Simulation summary

According to hybrid DFT (HSE06), a F-for-O substitution adjacent to a F-for-O substitution in m-zirconium oxide (charge +1, spin 1/2, on the O site with 3 Zr at a mean 2.09 Å and the O site with 3 Zr at a mean 2.09 Å, about C1 symmetry, nucleus: F with 3 Zr at 2.15 to 2.29 Å, part of the defect, 2.21 Å from the atom with the most spin) (remark: in a test radical the isotropic part was over 25% off the all-electron value) has a smallest-magnitude ¹⁹F HFC tensor principal component of -17.5 MHz, a principal value of A(¹⁹F) with the second-largest magnitude of -20.8 MHz, a ¹⁹F hyperfine A-tensor eigenvalue with the largest absolute value of 54.0 MHz and a core contribution to the ¹⁹F Fermi-contact hyperfine coupling of -12.8 MHz.